{"formula": "LiScRhSn", "sg": "F-43m, No. 216", "xc": "PBE", "E_form [eV/atom]": -0.7}
{"formula": "Zr₂Ge", "sg": "I4/mcm, No. 140", "xc": "PBEsol", "density [g cm⁻³]": 7.26, "density of states at the Fermi level [per eV per atom]": 0.49}
{"formula": "Mg₂Pt₂SnSb", "sg": "R3m, No. 160", "xc": "r²SCAN", "spectral width of the transparent region above the lowest plasmon frequency [eV]": 0.00, "width of the energy window where the principal components of Re ε differ in sign [eV]": 0.00, "chroma C*": 55, "lightness L*": 82, "redness (a*)": 5, "CIELAB b*": 55}
{"formula": "KCu₂Se₂", "sg": "I4/mmm, No. 139", "xc": "PBEsol", "ρ(300 K) for 8 nm × 8 nm wire [μΩ-cm]": 50.8}
{"formula": "Li₃Ru₂CuSi₂", "sg": "R-3m, No. 166", "xc": "PBEsol", "density [g cm⁻³]": 5.66, "density of states at the Fermi level [per eV per atom]": 0.20}
{"formula": "SbOBr (antimony oxybromide)", "sg": "Pcca, No. 54", "xc": "r²SCAN", "E_form [eV/atom]": -1.1}
{"formula": "YGa₂Si₂", "sg": "P-3m1, No. 164", "xc": "PBEsol", "phonon-limited resistivity along the most conductive direction at 300 K [μΩ-cm]": 13.17, "ratio of the resistivity along the least conductive direction to that along the most conductive": 2.31, "resistivity due to phonon scattering at 77 K, calculated with Ziman's formula [μΩ-cm]": 2.36, "phonon-limited temperature coefficient of resistivity α (300 K) [% per K]": 0.38, "Drude scattering time τ at 300 K [fs]": 13.1, "ħω_p (PBEsol) [eV]": 4.79}
{"formula": "LiSbS₂", "sg": "P2₁/m, No. 11", "xc": "r²SCAN+rVV10 with independent particles and HSE06's gap", "ion-clamped dielectric constant within the independent-particle approximation (IPA)": 7.71, "polarization anisotropy of the absorption onset [eV]": 0.68, "photovoltaic efficiency limit for an absorber thickness of 500 nm [%]": 29.3, "absorption coefficient at 589 nm [per μm]": 6.05}